We ran r²SCAN on HfNbW2C3 [#160] and found that its density of states within about 0.2 eV of the Fermi level is 0.233 states/eV per atom.
We ran r²SCAN on CoNiB [#46] and found that its density of states within about 0.2 eV of the Fermi level is 0.738 states/eV per atom, its spin polarisation near the Fermi level is -51.24 % and its largest spin moment on one atom is 1.269 μB.
When a (100)-oriented TiTa2W3 surface [#10] (5.6 Å film) is calculated with PBE, the density of states within about 0.2 eV of the Fermi level is 1.248 states/eV per atom.
We ran PBEsol on a (10-11)-oriented Fe2O3 surface [#167] (7.8 Å film) and found that its density of states within about 0.2 eV of the Fermi level is 0.650 states/eV per atom, its spin polarisation near the Fermi level is -56.66 % and its largest spin moment on one atom is 2.589 μB.
When the (010) surface of WMoGeSi3 [Amm2] (9.1 Å film) is calculated with LDA, the density of states within about 0.2 eV of the Fermi level is 0.529 states/eV per atom.
We ran PBE on a (10-10)-oriented Ta2V3Si surface [#194] (12.8 Å film) and found that its density of states within about 0.2 eV of the Fermi level is 1.144 states/eV per atom.
We ran PBEsol on the (111) surface of L12 MnPt3 [Pm-3m] (6.7 Å film) and found that its density of states within about 0.2 eV of the Fermi level is 1.102 states/eV per atom and its largest spin moment on one atom is 3.943 μB.
When a (111)-oriented L12 Fe3Ni surface (4.1 Å film) is calculated with PBE, the density of states within about 0.2 eV of the Fermi level is 1.178 states/eV per atom, the spin polarisation near the Fermi level is -76.37 % and the largest spin moment on one atom is 2.738 μB.